DFT results

With r2SCAN with half a core hole, we obtain for an O atom (of a hydroxyl; neighbours Zn at 1.96 Å (which has 4 O), In at 2.17 Å (6 O); H at 0.983 Å; 0.98 Å from the defect) at interstitial H (charge +1; as a hydroxyl; nearest metals Zn at 2.3 Å, Ga at 2.4 Å, In at 2.5 Å, In at 2.8 Å and Zn at 3.0 Å) in amorphous InGaZnO<sub>4</sub> generated with a cooling rate of 3 K/ps (remark: such values missed their lab check; a learned potential made the glass; includes a lasting rearrangement of the glass) a chemical shift of the O K absorption edge onset vs. the same atom with the defect absent of 1.46 eV and a defect-induced shift of the same atom's O K-edge absorption centroid of 1.05 eV.